Calculated properties

According to HSE, AlCu2Mn Heusler alloy (Fm-3m) has a net magnetization of 1.0 μB/atom. Experimentally, it has a saturation moment per atom of 1.02 μB (printed as average moment per Mn atom).
At the MS-B86bl level, arsenic at the tin position (As_Sn) (4-fold site) in strontium magnesium tin germanide Sr2Mg4Sn3Ge (C222) (1 in 9) shows a DOS within ~0.4 eV of E_F of 0.253 states/eV per atom.